Simulation summary

* gas-phase dissociative ionization e⁻ + Hhfac → CF3C(OH)CHCO + CF3⁺ + 2 e⁻, parent molecule: hexafluoroacetylacetone (enol): r2SCAN-D4//ωB97X-D3(BJ) thermochemical threshold energy at 0 K 12.64 eV
* dissociative ionization of gas-phase GaClI by electron impact to give GaI⁺ + Cl + 2e⁻: ωB97M-V//ωB97X-D3(BJ) (remark: not checked against measurements) thermochemical threshold energy at 0 K 11.24 eV
* gas-phase dissociative ionization e⁻ + GeMe3(OtBu) → GeMe3 + OtBu⁺ (rearranged) + 2 e⁻: ωB97M-V//ωB97X-D3(BJ) (remark: not checked against measurements) thermochemical threshold energy at 0 K 9.84 eV
* gas-phase dissociative electron attachment e⁻ + V(vinyl)Cl3 → V(vinyl)Cl2⁻ (rearranged) + Cl: r2SCAN-D4//ωB97X-D3(BJ) (remark: not checked against measurements) thermochemical threshold energy at 0 K 1.60 eV
* gas-phase ion-pair formation e⁻ + AsH2(vinyl) → AsH2⁻ + C2H3⁺ + e⁻: B2GP-PLYP-D3(BJ)//ωB97X-D3(BJ) (remark: not checked against measurements) thermochemical threshold energy at 0 K 10.47 eV
* TiH$_2$⁺ (rearranged) + H + 2e⁻ channel in the electron ionization of gas-phase TiH$_3$: CCSD(T)//ωB97X-D3(BJ) (remark: not checked against measurements) thermochemical threshold energy at 0 K 9.76 eV
* neutral THF loss from gaseous Ru(CO)$_4$(thf) upon electron attachment to give Ru(CO)$_4$⁻, thf: tetrahydrofuran: r2SCAN-D4//ωB97X-D3(BJ) (remark: not checked against measurements) thermochemical threshold energy at 0 K -1.42 eV
* gas-phase ion-pair formation e⁻ + CuH(vtms) → CuH⁻ + SiMe3(vinyl)⁺ + e⁻, vtms: vinyltrimethylsilane: r2SCAN-D4//ωB97X-D3(BJ) (remark: not checked against measurements) thermochemical threshold energy at 0 K 9.73 eV